wurtzite AlN (space group P63mc), aluminum-site vacancy next to a nitrogen-site vacancy (V(Al)–V(N)), charge -1, spin 1/2, about Cs symmetry, nucleus: N with 4 Al at 1.85 to 1.91 Å, 1.85 Å from the atom with the most spin, mean of 2 alike, the higher in isotropic coupling's size of 2 such; PBEsol on HSE06 geometries; isotropic hyperfine parameter A_iso of ¹⁴N 6.49 MHz; axial part b of the ¹⁴N hyperfine interaction (A∥ = a_iso + 2b) 1.70 MHz; ¹⁴N quadrupole coupling constant e²qQ/h 0.32 MHz; net unpaired spin inside the atomic Voronoi polyhedron 0.036 electrons
sinoite (Si2N2O), silicon-site vacancy (V(Si)), charge -3, spin 1/2, about C1 symmetry, nucleus: N with 2 Si at 1.63 to 1.64 Å, 2.77 Å from the atom with the most spin; HSE06; isotropic hyperfine parameter A_iso of ¹⁴N 33.1 MHz; axial part b of the ¹⁴N hyperfine interaction (A∥ = a_iso + 2b) 8.88 MHz; ¹⁴N quadrupole coupling constant e²qQ/h -1.27 MHz; quadrupolar asymmetry parameter η_Q 0.65; net unpaired spin inside the atomic Voronoi polyhedron 0.179 electrons; s-orbital spin population in the atom's PAW sphere 0.013 electrons
β-Si3N4 (space group P63/m), substitutional boron impurity at the silicon site next to a substitutional phosphorus impurity at the silicon site (B(Si)–P(Si)), charge +1, spin 1/2, about C1 symmetry, nucleus: N with 3 Si at 1.74 Å, 2.83 Å from the atom with the most spin; r2SCAN on HSE06 geometries (remark: in a test radical the isotropic part was over 25% off the all-electron value); isotropic hyperfine parameter A_iso of ¹⁴N 7.57 MHz; axial part b of the ¹⁴N hyperfine interaction (A∥ = a_iso + 2b) 5.42 MHz
wurtzite GaN (space group P63mc), gallium-site vacancy next to a hydrogen interstitial (V(Ga)–H(i)), charge +1, spin 3/2, about Cs symmetry, nucleus: N with 4 Ga at 1.94 to 1.96 Å, 2.99 Å from the atom with the most spin, mean of 4 alike; HSE06 (remark: a state with opposed spins is lower; the ground state is unsure); isotropic hyperfine parameter A_iso of ¹⁴N 1.47 MHz; axial part b of the ¹⁴N hyperfine interaction (A∥ = a_iso + 2b) 0.83 MHz; ¹⁴N quadrupole coupling constant e²qQ/h 0.20 MHz; quadrupolar asymmetry parameter η_Q 0.42; net unpaired spin inside the atomic Voronoi polyhedron 0.043 electrons; s-orbital spin population in the atom's PAW sphere 0.002 electrons
hexagonal BN, nitrogen-site vacancy next to a hydrogen interstitial (V(N)–H(i)), at the measured lattice, charge +1, spin 1/2, about Cs symmetry, nucleus: N with 3 B at 1.39 to 1.47 Å, 1.39 Å from the atom with the most spin, mean of 2 alike; DD-PBE0 on HSE06 geometries (remark: this charge is never the stable one); isotropic hyperfine parameter A_iso of ¹⁴N 9.59 MHz; axial part b of the ¹⁴N hyperfine interaction (A∥ = a_iso + 2b) 2.05 MHz; ¹⁴N quadrupole coupling constant e²qQ/h 0.44 MHz; net unpaired spin inside the atomic Voronoi polyhedron 0.025 electrons